KBaAuS2 (space group P2/c) by r2SCAN+rVV10 shifted to the HSE06 gap → onset of direct absorption at 1 per μm 3.44 eV, calculated onset above band gap 0.26 eV, onset of direct absorption at 10 per μm 3.72 eV, direct absorption at 589 nm 0.00 per μm, efficiency of an ideal solar cell 0.5 μm thick by direct absorption 1.4 %